LaPt2Sc2 [I4/mmm] by r2SCAN -> first-neighbor distance r(Sc–Pt) 2.70 Å, first-neighbor distance r(La–Pt) 3.42 Å